Calculated properties

| formula | system | theory | remark | atoms-in-molecules (AIM) charge of the reacting Co atom at the transition state [e] | atoms-in-molecules (AIM) charge of the reacting C atom at the transition state [e] | atoms-in-molecules (AIM) charge of the reacting H atom at the transition state [e] |
|---|---|---|---|---|---|---|
| bare Co(0001) slab | reaction Ru(EtCp)2 → C14H17Ru* + H* (by C-H scission; Ru(EtCp)2 = bis(ethylcyclopentadienyl)ruthenium) at a full inhibitor layer of (dimethylamino)trimethylsilane (bound by SiMe3(NMe2) → SiC5H14N* + ½ H2; 2.0 per nm²), A = 1.47 nm² per cell | r²SCAN+rVV10 | the inhibitors move aside, over an unknown barrier | 0.03 | -0.28 | -0.06 |